Simulation summary

Measurements on unstrained Sc2Ge2O7 (C2/m) find a refractive index of 1.847. With PBEsol, we obtain for thortveitite-type Sc2Ge2O7 (+3% biaxial strain parallel to (100)) a wavenumber of the lowest-lying optical phonon at the Brillouin zone centre (negative if imaginary) of -70.61 cm^-1, an average high-frequency dielectric constant of 3.890 and a mean long-wavelength refractive index of 1.972.